chalcopyrite As$_{2}$BeGe by r2SCAN → Ge 4s PDOS per atom integrated over occupied states 1.3, occupied Ge 4s band centre relative to the VBM -9.33 eV, Ge 4p PDOS per atom integrated over occupied states 2.4, As 4s PDOS per atom integrated over occupied states 1.4, occupied As 4s band centre relative to the VBM -11.22 eV, As 4p PDOS per atom integrated over occupied states 3.5
trigonal AcBaBr$_{6}$Cs (P-31c) by r2SCAN+rVV10 → Cs 5p PDOS per atom integrated over occupied states 6.0, occupied Cs 5p band centre relative to the VBM -6.12 eV, Ba 5p PDOS per atom integrated over occupied states 6.0, occupied Ba 5p band centre relative to the VBM -10.80 eV, Ac 6d PDOS per atom integrated over occupied states 1.6, Ac 5f PDOS per atom integrated over occupied states 0.4
monoclinic Ba$_{6}$Pd$_{3}$Rh (P2$_{1}$/c) by r2SCAN → Ba 5p PDOS per atom integrated over occupied states 6.0, centroid of the occupied Ba 5p PDOS (E$_{F}$ = 0) -13.97 eV, Rh 4d PDOS per atom integrated over occupied states 9.1, centroid of the occupied Rh 4d PDOS (E$_{F}$ = 0) -1.74 eV, Pd 4d PDOS per atom integrated over occupied states 9.7, centroid of the occupied Pd 4d PDOS (E$_{F}$ = 0) -2.55 eV
orthorhombic Ge$_{6}$Hf$_{2}$Ta (C222) by r2SCAN → Hf 5d PDOS per atom integrated over occupied states 3.3, centroid of the occupied Hf 5d PDOS (E$_{F}$ = 0) -2.61 eV, Ta 5d PDOS per atom integrated over occupied states 4.2, centroid of the occupied Ta 5d PDOS (E$_{F}$ = 0) -2.38 eV, Ge 4s PDOS per atom integrated over occupied states 1.4, centroid of the occupied Ge 4s PDOS (E$_{F}$ = 0) -8.47 eV
orthorhombic bismuth chromite by r2SCAN+U → O 2p PDOS per atom integrated over occupied states 5.0, occupied O 2p band centre relative to the VBM -3.58 eV
monoclinic AuMnTe$_{4}$ (C2/m) by r2SCAN+rVV10 → Mn 3d PDOS per atom integrated over occupied states 5.4, centroid of the occupied Mn 3d PDOS (E$_{F}$ = 0) -3.44 eV, Au 5d PDOS per atom integrated over occupied states 9.6, centroid of the occupied Au 5d PDOS (E$_{F}$ = 0) -4.86 eV, Te 5s PDOS per atom integrated over occupied states 1.9, centroid of the occupied Te 5s PDOS (E$_{F}$ = 0) -11.55 eV
orthorhombic Al$_{5}$SrZn$_{7}$ (Imm2) by r2SCAN → Zn 3d PDOS per atom integrated over occupied states 10, centroid of the occupied Zn 3d PDOS (E$_{F}$ = 0) -7.91 eV, Al 3p PDOS per atom integrated over occupied states 2.9, centroid of the occupied Al 3p PDOS (E$_{F}$ = 0) -4.09 eV
hexagonal AlB$_{6}$V$_{2}$ (P6/mmm) by r2SCAN → V 3d PDOS per atom integrated over occupied states 3.9, centroid of the occupied V 3d PDOS (E$_{F}$ = 0) -3.12 eV, Al 3p PDOS per atom integrated over occupied states 1.4, centroid of the occupied Al 3p PDOS (E$_{F}$ = 0) -9.07 eV, B 2p PDOS per atom integrated over occupied states 2.7, centroid of the occupied B 2p PDOS (E$_{F}$ = 0) -6.15 eV